DFT results

[PBE] SiO2, (100) film, thickness: approx. 13 Å: unit cell dimension a = 2.693 Å, b = 4.234 Å, average nearest-neighbor distance = 1.753 Å, distance between the outermost atomic planes = 12.36 Å
[r²SCAN] Zr2CN (110) [P4/mmm], film thickness 9.2 Å: WF = 2.9 eV
[PBE] Hf2GeSiO8 [I-4]: electron effective mass m* = 1.25 m_0
[PET-OMat-S (machine-learned potential)] AlSc4N5 [I4/m], (100) surface, 3.5 Å film: surface energy = 1.6 J m-2
[PBE] zirconium arsenide (ZrAs2) [Pnma]: mean density of states in a window of roughly ±0.4 eV centred on EF = 0.189 states/eV per atom
[PBE+D3(BJ)] cesium rubidium tin bromide (CsRbSnBr6) [F-43m], (110)-oriented surface, film thickness 11.8 Å: electron affinity (EA) = 4.9 eV
[PBE] KSbSe2 (001) [P2/c], film thickness 18.8 Å: valence band maximum below the vacuum level = 4.9 eV
[PBE] NbW2Mo3 [Cmm2], (010) surface, 4.5 Å film: average nearest-neighbor distance = 2.569 Å, extent of the slab's atomic coordinates along the surface normal = 2.421 Å, closest atom–atom distance = 2.497 Å
[PBEsol] ordered GeS0.5Te0.5 [R3m]: unit cell dimension a = 3.975 Å, c-axis length = 19.80 Å, ρ = 5.609 g/cm³, average nearest-neighbor distance = 2.703 Å, closest atom–atom distance = 2.598 Å
[HSE06+D3(BJ)] AgBiAsI (11-20) [R3m], film thickness 8.3 Å (remark: doubtful: the cells may differ in a second way, such as a distortion that only some of them made, so their differences needn't come from the stated change): valence band maximum below the vacuum level = 5.4 eV
[PBE] titanium iridium silicide (TiIrSi2) [Pmc2_1], (010)-oriented surface, film thickness 9.3 Å: WF = 4.7 eV
[PET-OMat-S (machine-learned potential)] magnesium vanadium bromide (Mg2VBr6) [P-31m], Zn substituting for Mg (Zn_Mg), sublattice concentration 1/6: substitutional energy = 2.1 eV
[PBE+D3(BJ)] ordered Sn0.5Ge0.5O2 (100) [P-42_1m], film thickness 7.0 Å: electron affinity (EA) = 6.3 eV
[LDA] ordered AlTe0.5Se0.5, sheet: calculated bandgap = 1.7 eV
[PBEsol] C [Fd-3m], neutral F interstitial, 54-atom cell, from the pure elements: ΔEf = 12.1 eV
[HSE06] SrCaPBr (110) [P4/mmm], film thickness 9.2 Å: calculated lowest direct band-gap energy E_dir = 1.312 eV